DFT results

crystal & symmetry & theory & result \\
\hline
monoclinic AgKCsP & P2$_{1}$/m & r2SCAN+rVV10 shifted to the HSE06 gap & refractive index at 589 nm for light polarized at 35° to a 2.55; 589 nm refractive index for polarization 52° off the c-axis 3.08; refractive index along the b axis at 589 nm 3.84 \\
trigonal PbKCsF$_{6}$ & P312 & r2SCAN meta-GGA & E$_{hull}$ 34 meV/atom; E$_{coh}$ 3.67 eV atom⁻¹; mass density 3.84 g/cc; spin-orbit-corrected formation energy per atom -2.573 eV atom⁻¹ \\
monoclinic Ni$_{2}$Cs$_{3}$Cl$_{8}$ & C2 & r2SCAN+U+rVV10 & principal component of the electric field gradient at the nickel site -3.58 ×10²¹ V/m²; EFG asymmetry parameter η at the Ni site 0.38; Ni quadrupolar coupling magnitude 14.0 MHz; highest nuclear quadrupole resonance frequency of nickel 7.18 MHz \\
monoclinic WK$_{2}$Cl$_{2}$F$_{4}$ & C2/m & r2SCAN+U & size of the spin moment per tungsten atom with spin-orbit interaction included 0.88 μ_B \\
trigonal In$_{2}$Ni$_{4}$Mg$_{3}$ & P$\bar{3}$m1 & r2SCAN meta-GGA & real part of the dielectric constant at a wavelength of 633 nm -1.8; ε″(633 nm) 9.8 \\
trigonal CoS$_{2}$O$_{6}$F$_{2}$ (cobalt(II) fluorosulfate) & P$\bar{3}$ & r2SCAN+U+rVV10 & average Co Bader charge 1.55 e; average S Bader charge 4.11 e; average O Bader charge -1.39 e; average F Bader charge -0.72 e \\
FeSn3Se & Pm-3m & r2SCAN meta-GGA & average volume of iron atoms by Bader partitioning 14.1 Å^3; average volume of tin atoms by Bader partitioning 23.3 Å^3; average volume of selenium atoms by Bader partitioning 32.6 Å^3 \\
tetragonal InRh$_{2}$Si$_{2}$ & I4/mmm & r2SCAN meta-GGA & L* 71; a* value 2; CIELAB yellow-blue coordinate b* -5; metric chroma C*$_{ab}$ 6 \\
monoclinic AuAg$_{2}$Ba$_{6}$O & P2$_{1}$/c & r2SCAN meta-GGA & N(E$_{F}$) with SOC 0.63 per eV per atom \\
LaMg2PtGa & I4mm & r2SCAN meta-GGA & interband imaginary permittivity ε″ at 3 eV 7.8; interband imaginary permittivity ε″ at 5 eV 5.7 \\
tetragonal MgC$_{2}$ (magnesium acetylide) & P4$_{2}$/mnm & r2SCAN shifted to the HSE06 gap & n$_{o}$(589 nm) 2.14; n$_{c}$(589 nm) 1.91 \\
CsRbCdSn & P21/m & r2SCAN meta-GGA & Rb quadrupolar coupling magnitude 5.44 MHz; highest nuclear quadrupole resonance frequency of rubidium 3.11 MHz; principal component of the electric field gradient at the cadmium site -24.9 ×10²¹ V/m²; EFG asymmetry parameter η at the Cd site 0.26; principal component of the electric field gradient at the tin site -4.92 ×10²¹ V/m²; EFG asymmetry parameter η at the Sn site 0.74 \\